Calculated properties

When MgSc2Se (space group R-3m) is calculated with GGA-PBEsol, the compression modulus is 56 GPa.